Simulation summary

Compound; Symmetry; Theory; Debye temperature ΘD from the average sound velocity [K]
Ca2PH; P4/nmm; PBEsol; 490.3
HfPbO4; Cmmm; r²SCAN; 408.3